uncovered Ir(111) surface, reaction AlMe2(OiPr) → AlMe(OiPr)* + Me* (dissociative adsorption), 1.02 nm² cell by r2SCAN+rVV10 -> QTAIM (Bader) charge of the reacting Ir atom at the transition state -0.26 e, QTAIM (Bader) charge of the reacting Al atom at the transition state 2.35 e, QTAIM (Bader) charge of the reacting C atom at the transition state -0.24 e